DFT results

aqueous [TeO(C6H4O2)(OH)3]⁻, octahedral, singlet, ligand bound by 2 phenolic O; ligand, in any protonation state: catecholate / B3LYP-D4/C-PCM with no outer waters / shortest bond length from Te to the ligand's phenolic O: 2.046 Å / longest bond length from Te to the ligand's phenolic O: 2.055 Å / tellurium–oxo bond distance: 1.849 angstrom / d$_{min}$(Te–OH): 1.982 angstrom / Te–OH bond length (max): 2.005 angstrom